First-principles data

We ran HSE on Br4Cs2F2Nb (C2/m) and found that its calculated direct band gap is 2.58 eV. We ran HSE on Br3CuK (P2_1/c) and found that its calculated direct band gap is 2.16 eV. We ran HSE on CF3LiO3S (P2_1/c) and found that its calculated direct band gap is 8.66 eV and its bandgap calculated with spin–orbit coupling (SOC) is 8.66 eV. When Ca4CuP3 (P6_3/mmc) is calculated with HSE, the calculated direct band gap is 1.82 eV and the bandgap calculated with spin–orbit coupling (SOC) is 1.25 eV. We ran HSE on O12ReY6 (R-3) and found that its calculated direct band gap is 1.66 eV. When Au2BaO16S4 (C2/m) is calculated with GW (G₀W₀@r2SCAN), the calculated direct band gap is 4.70 eV, the Z_VBM is 0.76, the QP renormalization factor Z_CBM is 0.77, the bandgap calculated with spin–orbit coupling (SOC) is 4.74 eV and the calculated lowest direct bandgap including spin-orbit interaction is 4.76 eV. When Cl5MoTl (P-1) is calculated with HSE, the calculated direct band gap is 1.52 eV. We ran HSE on Na3PO4·3H2O (R3) and found that its calculated direct band gap is 6.78 eV and its bandgap calculated with spin–orbit coupling (SOC) is 6.59 eV.